Computed values

Compound & Case & Functional & Remark & Result \\
\hline
hydrogen-terminated silicon (111) with one hydrogen atom on every surface atom & band of the Si-H stretch of SiH bonded to three Si (the lower in wavenumber of 2 such; 2 modes per cell) at the reacting site after the step Si-H* + Hf(NEtMe)4 → Si-Hf(NEtMe)3* + HNEtMe, 1.2 nm² cell & rev-vdW-DF2 & not checked against measurements; the product may have lower forms & surface-normal component of the infrared intensity per cell 24 km/mol \\
amorphous SiO$_2$ surface with 4.1 OH groups per nm² & band of the symmetric Si-O stretch of OH bonded to Si (mixed with the Si-O stretch of OH bonded to Si; motion of the slab's own bonds; one mode per cell), 1.5 nm² cell & DFT (PBEsol) & not checked against measurements; one small patch, and a learned potential made the glass; rough, from few k-points & IR intensity per cell summed over both in-plane directions 3.7 km/mol \\